crystal & case & method & remark & result \\
\hline
hydrogen-passivated silicon (001) 2×1 surface having SB steps with rebonded edge atoms & reaction BH3(g) + H* → BH2* + H2(g) (exchange with a surface group; the two bonds swap partners) at a surface Si atom that is rebonded to a step, slab model with a 4.73 nm² lateral cell & ωB97M-V//r²SCAN+rVV10 & not checked against measurements; a higher saddle may lie on the way; other bonds change too; the saddle covers only a later part of the step & reverse barrier height with respect to the products in their adsorbed state 0.61 eV \\
near-interface oxygen vacancy at SiO$_{2}$/4H-SiC(11$\bar{2}$0) & 0.0 Å into the amorphous SiO2 from interface 1, total charge 0, reaction: Si-Si + H2 → Si-H + H-Si & HISS & one path at one site in one model; may include a change elsewhere in the stack; not checked against measurements & activation energy for the reverse reaction, E$_{a}$,r 2.11 eV \\
silanol-terminated alpha-cristobalite SiO$_{2}$ (101) surface, 4.9 OH nm⁻², all single silanols & etch step (*O)3Si(OH) + HCl(g) + H2O(g) → (*O)3SiCl + H2O(g) + H2O(g) (HCl replacing OH, with H2O as the proton's relay), periodic surface cell, 1.63 nm² in area & r²SCAN+rVV10 & this method missed its lab check on barriers; a higher saddle may lie on the way; the saddle covers only a later part of the step; the saddle covers only part of the step & energy barrier of the back reaction from the adsorbed products 0.34 eV \\
clean m-ZrO$_{2}$($\bar{1}$11) & etch step *ZrF + HF(g) → *ZrF-F + H (on 1 O) (HF splitting its H-F bond; once the site has reacted with 1 HF), periodic surface cell, 1.33 nm² in area & r²SCAN+rVV10 & not checked against measurements; a higher saddle may lie on the way; the saddle covers only a later part of the step; the saddle covers only part of the step & backward reaction barrier 0.07 eV \\
near-interface oxygen vacancy in a-HfO$_{2}$/a-InGaZn$_{4}$O$_{7}$ & 0.8 Å into the amorphous HfO2 from interface 2, total charge 0, reaction: the O vacancy + H2 → 2 H on its cations & r2SCAN & one path at one site in one model; not checked against measurements & activation energy for the reverse reaction, E$_{a}$,r 0.91 eV \\
O monovacancy close to the am-Al$_{2}$O$_{3}$/beta-Ga$_{2}$O$_{3}$($\bar{2}$01) heterointerface & 0.7 Å into the amorphous Al2O3 from interface 2, total charge +1, reaction: H in the O vacancy → the vacancy + H on a nearby anion & HSE06 & one path at one site in one model; the products have a lower arrangement; not checked against measurements & activation energy for the reverse reaction, E$_{a}$,r 0.03 eV; reaction energy 2.39 eV \\
β-Si3N4(0001) with 6.0 NH2 and 6.0 NH per nm² & reaction N-H* + SiMe3(NEt2) → N-SiMe3* + HNEt2 (first ligand exchange), 1.50 nm² cell & HSE06-D3(BJ)//r²SCAN+rVV10 & r2SCAN+rVV10 missed its lab check on barriers; a higher saddle may lie on the way; the by-product is still bonded & reverse barrier height with respect to the products in their adsorbed state 0.14 eV \\
(100)-(2×1) Si$_{0.5}$Ge$_{0.5}$ with one Cl on each dimer atom & etch step (*Ge)(*Si)SiCl2 → the surface without it + SiCl2(g) (SiCl2 leaving; once the site has reacted with 1 HCl), periodic surface cell, 1.22 nm² in area & RPBE//r²SCAN+rVV10 & r2SCAN+rVV10 missed its lab check on barriers; a lower path may exist; includes the strain of a crowded layer; one random arrangement of the alloy; the product is barely a minimum; the saddle may be that of another motion & energy barrier of the back reaction from the adsorbed products 0.00 eV \\
a-InGaZnO$_{4}$ surface, OH coverage 6.9 nm⁻² & reaction O-H* + O-Zr(NMe2)3* → (O)2Zr(NMe2)2* + HNMe2 (later ligand exchange; following O-H* + Zr(NMe2)4 → O-Zr(NMe2)3* + HNMe2; the grafted Zr is bonded to one O and one OH of the surface), slab model with a 1.16 nm² lateral cell & HSE06-D3(BJ)//r²SCAN+rVV10 & r2SCAN+rVV10 missed its lab check on barriers; a lower path may exist; may be largely strain; one patch of a glass that a learned potential made; other bonds change too; the saddle may be that of another motion & reverse barrier height with respect to the products in their adsorbed state 0.78 eV; overall kinetic barrier for reaction and desorption (largest cumulative climb between any state and a later one) 0.89 eV \\
H-covered Ge(110) & reaction SnH4(g) + H* → SnH3* + H2(g) (exchange with a surface group; the two bonds swap partners) at a surface Ge atom, 1.36 nm² cell & r²SCAN+rVV10 & not checked against measurements; other bonds change too; the product isn't quite the equation's & reverse barrier height with respect to the products in their adsorbed state 1.28 eV \\
threefold-coordinated Si with a dangling bond and three Si neighbours near the interface of SiO$_{2}$ with Si$_{0.75}$Ge$_{0.25}$(001) pseudomorphically strained to Si & 0.8 Å into the Si0.75Ge0.25 from interface 2, total charge 0, reaction: Si• + NH3 → Si-NH2 + H & r²SCAN+rVV10 & one path at one site in one model; the bonds that change differ from those named; the released atom ends up bonded, not free; the products have a lower arrangement; not checked against measurements & activation energy for the reverse reaction, E$_{a}$,r 0.75 eV \\
SiO$_{2}$ layer on Si(110) & Si dangling bond (backed by three Si, a centre of the Pb family) near the interface, 0.9 Å into the Si from interface 1, total charge 0, reaction: Si• + NH3 → Si-NH2 + H & HSE06 & one path at one site in one model; the released atom ends up bonded, not free; an end point may not be fully relaxed; more than one step, with one saddle converged; not checked against measurements & activation energy for the reverse reaction, E$_{a}$,r 0.62 eV \\